DFT results

Q: What does r²SCAN+rVV10 give for Cs₂TiBr₄F₂ [No. 12]?
A: The effective mass of electrons is 5.00 m0.

Q: What does r2SCAN meta-GGA give for Na₃CrNp₂N₆ [No. 12]?
A: The effective mass of electrons is 4.70 m0.

Q: What does r²SCAN+rVV10 give for BaNdAuSe2S [Cmcm]?
A: The effective mass of electrons is 0.74 m0.

Task: estimate the r2SCAN meta-GGA result for SrGaH₅ [No. 62].
Answer: effective mass of electrons 0.74 m0

Task: estimate the r²SCAN+U result for Cs₂GaCrF₆ [No. 225].
Answer: effective mass of electrons 9.90 m0

Task: estimate the r²SCAN+rVV10 result for C26H24N2O4 [P-1].
Answer: effective mass of electrons 3.80 m0

Q: What does r²SCAN+rVV10 give for RbAs₂Se₄ [No. 2]?
A: The effective mass of electrons is 0.65 m0.

Task: estimate the r2SCAN meta-GGA result for Na₂AgScF₆ [No. 146].
Answer: effective mass of electrons 0.67 m0

Task: estimate the r2SCAN meta-GGA result for Mg₂PdH₄ [No. 15].
Answer: effective mass of electrons 0.62 m0

Q: What does r²SCAN+U give for ZnCoPuO₆ [No. 163]?
A: The effective mass of electrons is 7.50 m0.

Q: What does r²SCAN+rVV10 give for Cs₂AsH [No. 63]?
A: The effective mass of electrons is 0.34 m0.

Q: What does r2SCAN meta-GGA give for θ-Al2O3 [C2/m]?
A: The effective mass of electrons is 0.40 m0.

Q: What does r2SCAN meta-GGA give for lithium periodate [No. 14]?
A: The effective mass of electrons is 0.73 m0.

Q: What does r²SCAN+rVV10 give for Na₃ErBi₂Se₆ [No. 12]?
A: The effective mass of electrons is 0.47 m0.

Q: What does r2SCAN meta-GGA give for Cd₂(SeO₃)F₂ [No. 62]?
A: The effective mass of electrons is 1.40 m0.

Q: What does r2SCAN meta-GGA give for TlLa(SeO₃)₂ [No. 15]?
A: The effective mass of electrons is 1.40 m0.

Q: What does r²SCAN+rVV10 give for DyHoCBr2 [P3m1]?
A: The effective mass of electrons is 0.48 m0.

Q: What does r²SCAN+rVV10 give for C₁₂H₁₀Cl₂N₂O₂ [No. 2]?
A: The effective mass of electrons is 9.30 m0.

Q: What does r²SCAN+U give for TbMnO₄ [No. 141]?
A: The effective mass of electrons is 5.20 m0.

Task: estimate the r2SCAN meta-GGA result for RbK2Gd(AsO4)2 [P-3m1].
Answer: effective mass of electrons 2.30 m0

Task: estimate the r²SCAN+U result for sodium chromium pyrophosphate [No. 14].
Answer: effective mass of electrons 6.70 m0

Task: estimate the r²SCAN+rVV10 result for BaIn2P2 [P2/m].
Answer: effective mass of electrons 0.28 m0

Task: estimate the r2SCAN meta-GGA result for CaCuScSe₃ [No. 63].
Answer: effective mass of electrons 0.84 m0

Task: estimate the r²SCAN+rVV10 result for GdScH₂Br₄ [No. 187].
Answer: effective mass of electrons 9.20 m0